Simulation summary

Crystal & Symmetry & System & Theory & Result \\
\hline
YPtBi & F-43m & - & r2SCAN & density 10.87 g/cm³; energy above competing phases -173 meV/atom; cohesive energy 5.20 eV/atom; states at Fermi level 0.01 per eV per atom \\
La4O4BrCl3 & P4mm & - & r2SCAN & highest vibration at Γ, without the longitudinal shift 534 cm⁻¹; strongest Raman line between 120 and 400 cm⁻¹ 316 cm⁻¹; scattering efficiency of the strongest Raman line between 120 and 400 cm⁻¹ 82.2 10⁻⁹ per cm and steradian; scattering efficiency of all the Raman lines between 120 and 400 cm⁻¹, longitudinal ones aside 253.9 10⁻⁹ per cm and steradian; share of the strongest Raman line between 120 and 400 cm⁻¹ in the spectrum's area 19 % \\
Rb2Li2HfSe4 & C222 & temperature: 300 & Boltzmann equation in PET-MAD, on a structure that the potential relaxed and DFT didn't & share of the lattice thermal conductivity that is tunnelling between modes at 300 K by the Boltzmann equation in a learned potential 19 %; share of the heat-carrying phonons' scattering that is by four-phonon collisions at 300 K by the Boltzmann equation in a learned potential 20 %; free path beyond which half of the heat is carried at 300 K by the Boltzmann equation in a learned potential 7.9 nm \\
Y2TiSiO7 & Cm & - & HSE06 & calculated band gap 6.16 eV \\
1T-TiSeS & - & - & r²SCAN+rVV10 & volume 20.7 Å³ per atom \\
LiOCN & R3m & - & r2SCAN & static dielectric constant 7.8 \\
NiPd2Be2 & I4/mmm & - & PBE & formation energy -0.47 eV per atom \\
CrB-type YSi & Cmcm & - & PBEsol & volume 21.1 Å³ per atom \\